DFT results

Task: estimate the PET-OMat-S (machine-learned potential) result for Cu₄Al in P2₁3.
Answer: mean atomic volume 12.5 Å^3/atom